Computed values

With CAM-B3LYP, we obtain for hexagonal K3Bi (space group P63/mmc) a calculated maximum gap around the Fermi energy of 2.599 eV and a calculated energy gap between occupied and unoccupied states of 2.599 eV.